Computed values

the interface between Mg3La and ZnTe(001) was studied in r2SCAN with HSE06 band edges (remark: this method failed its lab check), where its φBn equals 0.41 eV and its φBp equals 1.55 eV.
Within r2SCAN+rVV10 with HSE06 band edges, cubic TaN(100) on a trigonal BaMg2As2(10-11) substrate (remark: this method failed a lab check: a barrier's change between two metals on one substrate) is found to have a φBn of 0.24 eV and a φBp of 1.33 eV.